Within ωB97X-D3(BJ), the gas-phase ligand exchange Co(tmeda)Cl2 + SiH3N(CH3)2 → Co(N(CH3)2)(tmeda)Cl + SiH3Cl (tmeda: tetramethylethylenediamine) is found to have a length of the new cobalt–nitrogen bond in the first reaction product of 1.86 Å, a MBO of the newly formed Co–N bond in product 1 of 0.87, a Hirshfeld charge of Co in the first product of 0.25 e, a Si-Cl distance (new bond, second product) of 2.05 Å, a Si-Cl Mayer BO (bond formed, product 2) of 1.13 and a q_Hirshfeld(Si) in product 2 of 0.34 e.